Calculations on Hf2 N3 Ti1 (Immm) (+1.6% biaxial strain in the (001) plane) with DFT (PBE) yield a density of states within about 0.2 eV of the Fermi level of 0.399 states/eV per atom, an energy relative to the unstrained cell of 8.941 meV/atom and a mean in-plane stress, positive in tension of 8.018 GPa.
With r2SCAN+rVV10, we obtain for Pb1 Sn1 (P3m1) a density of states within about 0.2 eV of the Fermi level of 0.415 states/eV per atom.
With DFT (PBE), we obtain for a two-dimensional crystal of Br4 Cd1 Cu1 a density of states within about 0.2 eV of the Fermi level of 0.583 states/eV per atom, a spin polarisation near the Fermi level of -89.77 % and a largest spin moment on one atom of 0.456 μB.
Calculations on HfTiN2 (P4/mmm) with DFT (LDA) yield a density of states within about 0.2 eV of the Fermi level of 0.382 states/eV per atom, a mean Fermi velocity of 7.778 10⁵ m/s, a shear modulus (Hill average) of 191.1 GPa, a Young's modulus (Hill average) of 475.0 GPa, an elastic constant C11 of 554.5 GPa and an elastic constant C12 of 253.7 GPa.
Calculations on WVC2 (Pmm2) (-2.25% biaxial strain in the (100) plane) with revPBE yield a density of states within about 0.2 eV of the Fermi level of 0.721 states/eV per atom, a mean Fermi velocity of 3.078 10⁵ m/s, an energy relative to the unstrained cell of 21.93 meV/atom and a mean in-plane stress, positive in tension of -16.25 GPa.
Calculations on WC-type VN with DFT (PBE) (remark: doubtful) yield a density of states within about 0.2 eV of the Fermi level of 0.148 states/eV per atom.
Calculations on Ga2 Ta3 (P4/mbm) (+2% biaxial strain in the (110) plane) with DFT (r2SCAN) yield a density of states within about 0.2 eV of the Fermi level of 0.324 states/eV per atom, an energy relative to the unstrained cell of 13.99 meV/atom and a mean in-plane stress, positive in tension of 6.650 GPa.
With RPBE, we obtain for AlB2-type TiB2 (P6/mmm) (-2% biaxial strain in the (11-20) plane) a density of states within about 0.2 eV of the Fermi level of 0.123 states/eV per atom, an energy relative to the unstrained cell of 13.96 meV/atom and a mean in-plane stress, positive in tension of -13.29 GPa.
With DFT (r2SCAN), we obtain for Al3 Cu1 (Pm-3m) a density of states within about 0.2 eV of the Fermi level of 0.340 states/eV per atom, a shear modulus (Hill average) of 44.62 GPa, a Young's modulus (Hill average) of 117.0 GPa, an energy relative to the C2/m structure of 13.54 meV/atom, a Poisson's ratio (Hill average) of 0.311 and a longitudinal speed of sound in a polycrystal of 6.317 km/s.
With MS2, we obtain for La1 Pd1 Sn1 (P-62m) a density of states within about 0.2 eV of the Fermi level of 0.285 states/eV per atom.
With rev-vdW-DF2, we obtain for C2 Si3 (R3m) (on the lattice of Ge3C2) (remark: doubtful) a density of states within about 0.2 eV of the Fermi level of 0.237 states/eV per atom.
Calculations on RuAl2B6 (R-3m) with DFT (PBEsol) yield a density of states within about 0.2 eV of the Fermi level of 0.435 states/eV per atom.